DFT results

According to r2SCAN meta-GGA, Hg3Ga2Sn6I14Br2Cl8 in #2 has a volume of 39.6 Å^3/atom. At the r2SCAN meta-GGA level, Pb2MgNb2O10 in #136 shows a volume of 12.4 Å^3/atom. At the r2SCAN+rVV10 level, Ga3AsSe3 in #8 shows a volume of 24.1 Å^3/atom. According to HSE06 hybrid DFT, AcP in Fm-3m has a volume of 31.1 Å^3/atom.